With DFT-HSE06, we obtain for the (11-20) face of KZn4P3 (No. 166) (10.0 Å thick) a calculated minimum direct band gap of 1.475 eV. Calculations on Bi4Sb2SeTe8 (No. 8) with sX-LDA yield a calculated minimum direct band gap of 0.589 eV.